* VPb2Cl6 [No. 12]: r²SCAN+rVV10 formation energy -1.51 eV/atom